Calculated properties

Sc3AsSeS (No. 44)
functional: HSE06 hybrid DFT
bulk modulus: 95 GPa

CaZnO2 (No. 62), (001) facet, slab thickness = 16.0 Å
functional: HISS
remark: doubtful: it includes the strain energy of another functional's geometry
E_surf: 1.23 J/m²

CsCl2 (No. 139), Ba-on-Cs substitution, substituted fraction x = 1/10
functional: DFT-LDA
remark: doubtful: it includes the strain energy of another functional's geometry
substitution energy: -2.40 eV

NbSeSI2 (No. 2), 2D slab, layer number N = 1
functional: r2SCAN+rVV10
VBM depth below vacuum: 5.48 eV